DFT results

Task: estimate the rev-vdW-DF2 result for the elementary step Si2H6(ad) → SiH3SiH2(ad) + H(ad) on acac-modified Mo(110) (ligand density 2.3 nm⁻²) (1.75 nm² cell, acac: acetylacetonate) (remark: this method missed its lab check on clean surfaces' barriers; it may split as it lands; the layer has a lower arrangement that the search missed; further bonds break past the saddle).
Answer: transition-state energy relative to the adsorbed reactant 0.01 eV

Task: estimate the PBEsol result for the band of the Hf-Cl stretch of Cl bonded to Hf (mixed with the Hf-O stretch of O bonded to Hf and three Zr; one mode per cell) at the reacting site after the step O-H* + O-HfCl3* → (O)2HfCl2* + HCl (earlier: HfCl4 binds at O-H and loses Cl as HCl) on hydroxyl-covered monoclinic ZrO2(-111) with 4.5 bridged OH groups per nm² (computational cell 1.3 nm² in area) (remark: not checked against measurements; the product may have lower forms; less sure, as it couples to atoms that were held; rough, from few k-points).
Answer: in-plane infrared intensity Ix + Iy per cell 6.0 km/mol

Q: What does RPBE//rev-vdW-DF2 give for the elementary step CH3OH(ad) → CH2OH(ad) + H(ad) on acac-modified Rh(211) (ligand density 1.7 nm⁻²) (1.78 nm² cell, acac: acetylacetonate) (remark: the barrier may be too high, as the path starts above the reactants' lowest state)?
A: The transition-state energy relative to the adsorbed reactant is 0.74 eV and the reverse reaction barrier with respect to separately adsorbed products is 0.59 eV.

Q: What does HSE06 give for a boron-site vacancy neighboring oxygen on the nitrogen site in hexagonal BN (at the measured lattice, charge 0, spin 1, about C2v symmetry, nucleus: B with 3 N at 1.44 to 1.45 Å, 3.7 Å from the atom with the most spin, mean of 2 alike, the higher in isotropic coupling's size of 2 such)?
A: The nuclear quadrupole coupling constant of ¹¹B is 3.70 MHz, the EFG asymmetry (Vxx − Vyy)/Vzz is 0.01, the Voronoi atomic spin population ρ is 0.007 electrons, the PAW-sphere s spin population of the atom is 0.002 electrons and the site-projected net spin of p character (PAW sphere) is 0.005 electrons.

Task: estimate the DD-PBE0 on HSE06 geometries result for In on Hf's site next to N on O's site in monoclinic HfO2 in P21/c (charge -1, spin 1/2, on the O site with 3 Hf at a mean 2.08 Å, about C1 symmetry) (remark: this charge is never the stable one).
Answer: spin population summed over all Hf atoms 0.00 electrons, spin population summed over all In atoms 0.00 electrons, spin population summed over all N atoms 0.88 electrons and spin population summed over all O atoms 0.13 electrons

Q: What does PBEsol on r2SCAN geometries give for Ru solute in hexagonal Ti in P6_3/mmc (remark: the same calculation in r2SCAN missed its lab check on differences between solutes; this route is in doubt)?
A: The equilibrium activation energy for diffusion by the vacancy mechanism, relative to its most stable site is 2.65 eV.

Q: What does ωB97M-V/SMD//B3LYP-D4 give for the aqueous oxidation of the Si-C bond of SiF3-CH2SiH3 (a cluster model of SiC or SiCO) by H2O2 (3 further explicit waters, etchant at 1 mol/L, multistep oxidation) (remark: this method missed its lab check; probably too high, as this functional overestimates saddles with a long O-O bond)?
A: The gas-phase electronic component of the free-energy barrier at 25 °C is 66.9 kJ/mol, the solvation part of ΔG_act (continuum model, T = 25 °C) is 9.5 kJ/mol, the ZPE correction to the activation free energy at 25 °C is 2.2 kJ/mol, the thermal enthalpy term in the activation free energy at 25 °C is -1.9 kJ/mol and the entropic contribution (−TΔS‡) to the Gibbs free energy of activation at 25 °C is 55.7 kJ/mol.

Q: What does HSE06 on r2SCAN geometries give for a Zn atom (bonded to 4 O and 1 H; to 5 O without the defect; 1.77 Å from the defect) at an O vacancy holding one H (charge -1; as H on metal; the missing O was bonded to 2 In and 1 Zn; nearest metals In at 1.8 Å, In at 1.9 Å, Zn at 2.2 Å, Ga at 2.8 Å and Ga at 3.0 Å) in a-InGaZnO4 (remark: such values missed their lab check; a learned potential made the glass; the structure isn't a minimum in HSE06; it may ionize in a larger cell; metals trap two of the electrons, and in HSE06 such forms are almost never as stable as charge +1)?
A: The zinc-67 quadrupolar coupling C_Q is 23.4 MHz.